{"formula": "isolated neutral Cu–Ru atom pair", "case": "lowest electronic state found, relative to the separate atoms", "xc": "scalar-relativistic CCSD(T)", "remark": "not checked against measurements", "V(r = 0.7 Å) [eV]": 567.8, "V(r = 0.8 Å) [eV]": 327.7, "V(r = 0.9 Å) [eV]": 197.8, "V(r = 1.3 Å) [eV]": 28.99, "V(r = 1.4 Å) [eV]": 17.92, "V(r = 1.6 Å) [eV]": 6.387}
{"formula": "an isolated pair of neutral Be and I atoms", "case": "lowest electronic state found, relative to the separate atoms", "xc": "scalar-relativistic r²SCAN", "remark": "not checked against measurements; the basis may hold a barely bound electron too tightly", "V(r = 0.3 Å) [eV]": 1739.7}
{"formula": "isolated neutral Cu–W atom pair", "case": "lowest electronic state found, relative to the separate atoms", "xc": "scalar-relativistic ωB97M-V", "remark": "not checked against measurements; lacks spin-orbit coupling, which matters here", "V(r = 1 Å) [eV]": 147.0, "V(r = 1.1 Å) [eV]": 89.90, "V(r = 1.2 Å) [eV]": 55.31, "V(r = 1.3 Å) [eV]": 34.21, "V(r = 1.4 Å) [eV]": 21.20, "V(r = 1.5 Å) [eV]": 13.03}
{"formula": "isolated neutral Ne–Se atom pair", "case": "lowest electronic state found, relative to the separate atoms", "xc": "scalar-relativistic CCSD(T)", "remark": "not checked against measurements", "V(r = 2.8 Å) [eV]": 0.095, "V(r = 3 Å) [eV]": 0.044}
{"formula": "isolated neutral Li–Kr atom pair", "case": "lowest electronic state found, relative to the separate atoms", "xc": "scalar-relativistic LDA", "remark": "not checked against measurements", "V(r = 0.8 Å) [eV]": 68.29, "V(r = 0.9 Å) [eV]": 47.26, "V(r = 1 Å) [eV]": 33.10, "V(r = 1.1 Å) [eV]": 23.09, "V(r = 1.2 Å) [eV]": 15.96, "V(r = 1.3 Å) [eV]": 10.92}
{"formula": "isolated neutral Ca–Sc atom pair", "case": "lowest electronic state found, relative to the separate atoms", "xc": "scalar-relativistic CCSD(T)", "remark": "not checked against measurements", "V(r = 1.3 Å) [eV]": 29.60, "V(r = 1.4 Å) [eV]": 20.83, "V(r = 1.5 Å) [eV]": 14.76, "V(r = 1.6 Å) [eV]": 10.60, "V(r = 1.8 Å) [eV]": 5.804, "V(r = 2.4 Å) [eV]": 2.089}
{"formula": "an isolated pair of neutral Ge and Br atoms", "case": "lowest electronic state found, relative to the separate atoms", "xc": "scalar-relativistic Hartree-Fock", "remark": "not checked against measurements", "V(r = 0.6 Å) [eV]": 1017.8, "V(r = 0.7 Å) [eV]": 571.0, "V(r = 0.8 Å) [eV]": 328.5, "V(r = 0.9 Å) [eV]": 200.1, "V(r = 1 Å) [eV]": 127.7, "V(r = 1.1 Å) [eV]": 83.74}
{"formula": "isolated neutral Y–Hf atom pair", "case": "lowest electronic state found, relative to the separate atoms", "xc": "scalar-relativistic MP2", "remark": "not checked against measurements", "V(r = 0.9 Å) [eV]": 350.5, "V(r = 1 Å) [eV]": 217.8}
{"formula": "isolated neutral C–Rb atom pair", "case": "lowest electronic state found, relative to the separate atoms", "xc": "scalar-relativistic r²SCAN", "remark": "not checked against measurements", "V(r = 0.9 Å) [eV]": 72.21, "V(r = 1 Å) [eV]": 44.67, "V(r = 1.1 Å) [eV]": 27.76, "V(r = 1.2 Å) [eV]": 17.43, "V(r = 1.3 Å) [eV]": 11.10, "V(r = 1.4 Å) [eV]": 7.142}
{"formula": "isolated neutral B–Ga atom pair", "case": "lowest electronic state found, relative to the separate atoms", "xc": "scalar-relativistic CCSD(T)", "remark": "not checked against measurements", "V(r = 0.1 Å) [eV]": 10847.8, "V(r = 0.125 Å) [eV]": 7528.3, "V(r = 0.15 Å) [eV]": 5448.7, "V(r = 0.2 Å) [eV]": 3090.2, "V(r = 0.25 Å) [eV]": 1906.1, "V(r = 0.3 Å) [eV]": 1263.0}
{"formula": "isolated neutral I–Hf atom pair", "case": "lowest electronic state found, relative to the separate atoms", "xc": "scalar-relativistic ωB97M-V", "remark": "not checked against measurements; lacks spin-orbit coupling, which matters here", "V(r = 1.8 Å) [eV]": 10.71, "V(r = 2 Å) [eV]": 2.558, "V(r = 2.2 Å) [eV]": -1.297, "V(r = 2.4 Å) [eV]": -2.956}
{"formula": "an isolated pair of neutral P and Ba atoms", "case": "lowest electronic state found, relative to the separate atoms", "xc": "scalar-relativistic Hartree-Fock", "remark": "not checked against measurements", "V(r = 2 Å) [eV]": 3.591, "V(r = 2.2 Å) [eV]": 1.351, "V(r = 2.4 Å) [eV]": 0.350}
{"formula": "isolated neutral Rh–Pd atom pair", "case": "lowest electronic state found, relative to the separate atoms", "xc": "scalar-relativistic CCSD(T)", "remark": "not checked against measurements; less sure, as one determinant describes the pair poorly", "V(r = 0.45 Å) [eV]": 4026.6, "V(r = 0.5 Å) [eV]": 2967.0, "V(r = 1.5 Å) [eV]": 18.63, "V(r = 1.8 Å) [eV]": 2.583, "V(r = 2 Å) [eV]": -0.445, "V(r = 2.2 Å) [eV]": -1.020}
{"formula": "an isolated pair of neutral Li and Ba atoms", "case": "lowest electronic state found, relative to the separate atoms", "xc": "scalar-relativistic PBE0", "remark": "not checked against measurements", "V(r = 0.35 Å) [eV]": 968.3, "V(r = 0.4 Å) [eV]": 704.9, "V(r = 0.45 Å) [eV]": 528.7, "V(r = 0.5 Å) [eV]": 404.5, "V(r = 0.6 Å) [eV]": 243.8, "V(r = 0.7 Å) [eV]": 151.9}
{"formula": "isolated neutral Na–K atom pair", "case": "lowest electronic state found, relative to the separate atoms", "xc": "scalar-relativistic ωB97M-V", "remark": "not checked against measurements", "V(r = 0.4 Å) [eV]": 1007.3, "V(r = 0.45 Å) [eV]": 751.8, "V(r = 0.5 Å) [eV]": 555.3, "V(r = 0.6 Å) [eV]": 314.0, "V(r = 0.7 Å) [eV]": 190.5, "V(r = 0.8 Å) [eV]": 123.7}
{"formula": "isolated neutral C–Bi atom pair", "case": "lowest electronic state found, relative to the separate atoms", "xc": "scalar-relativistic r²SCAN", "remark": "not checked against measurements", "V(r = 0.2 Å) [eV]": 7900.5, "V(r = 0.25 Å) [eV]": 4934.9, "V(r = 0.3 Å) [eV]": 3236.9, "V(r = 0.35 Å) [eV]": 2196.5, "V(r = 0.4 Å) [eV]": 1546.2, "V(r = 0.45 Å) [eV]": 1121.8}
{"formula": "an isolated pair of neutral As and I atoms", "case": "lowest electronic state found, relative to the separate atoms", "xc": "scalar-relativistic ωB97M-V", "remark": "not checked against measurements", "V(r = 2.2 Å) [eV]": -1.536, "V(r = 2.4 Å) [eV]": -2.214}
{"formula": "isolated neutral V–Ag atom pair", "case": "lowest electronic state found, relative to the separate atoms", "xc": "scalar-relativistic r²SCAN", "remark": "not checked against measurements", "V(r = 0.6 Å) [eV]": 1006.1, "V(r = 0.7 Å) [eV]": 560.0, "V(r = 0.8 Å) [eV]": 326.2}
{"formula": "isolated neutral Sr–Cs atom pair", "case": "lowest electronic state found, relative to the separate atoms", "xc": "scalar-relativistic PBE0", "remark": "not checked against measurements", "V(r = 2.4 Å) [eV]": 4.004, "V(r = 2.6 Å) [eV]": 2.544, "V(r = 2.8 Å) [eV]": 1.702, "V(r = 3 Å) [eV]": 1.174, "V(r = 3.25 Å) [eV]": 0.751, "V(r = 3.5 Å) [eV]": 0.496}
{"formula": "an isolated pair of neutral C and O atoms", "case": "lowest electronic state found, relative to the separate atoms", "xc": "scalar-relativistic ωB97M-V", "remark": "not checked against measurements", "V(r = 0.25 Å) [eV]": 744.7, "V(r = 0.3 Å) [eV]": 508.0, "V(r = 0.35 Å) [eV]": 366.3, "V(r = 0.4 Å) [eV]": 269.2, "V(r = 0.45 Å) [eV]": 194.2, "V(r = 0.5 Å) [eV]": 136.9}
{"formula": "isolated neutral Ca–I atom pair", "case": "lowest electronic state found, relative to the separate atoms", "xc": "scalar-relativistic LDA", "remark": "not checked against measurements", "V(r = 2 Å) [eV]": 1.681, "V(r = 2.2 Å) [eV]": -1.501, "V(r = 2.4 Å) [eV]": -3.005}
{"formula": "isolated neutral Ca–Y atom pair", "case": "lowest electronic state found, relative to the separate atoms", "xc": "scalar-relativistic MP2", "remark": "not checked against measurements; less sure, as one determinant describes the pair poorly", "V(r = 2.2 Å) [eV]": 2.841, "V(r = 2.4 Å) [eV]": 2.037}
{"formula": "isolated neutral O–Kr atom pair", "case": "lowest electronic state found, relative to the separate atoms", "xc": "scalar-relativistic r²SCAN", "remark": "not checked against measurements", "V(r = 1.6 Å) [eV]": 1.794, "V(r = 1.8 Å) [eV]": 1.205, "V(r = 2 Å) [eV]": 1.010, "V(r = 2.2 Å) [eV]": 0.421, "V(r = 2.4 Å) [eV]": 0.150, "V(r = 2.6 Å) [eV]": 0.034}
{"formula": "isolated neutral As–Lu atom pair", "case": "lowest electronic state found, relative to the separate atoms", "xc": "scalar-relativistic LDA", "remark": "not checked against measurements", "V(r = 0.35 Å) [eV]": 8134.8, "V(r = 0.4 Å) [eV]": 5491.3, "V(r = 0.45 Å) [eV]": 3845.0, "V(r = 0.5 Å) [eV]": 2763.9, "V(r = 0.6 Å) [eV]": 1475.5, "V(r = 0.7 Å) [eV]": 808.1}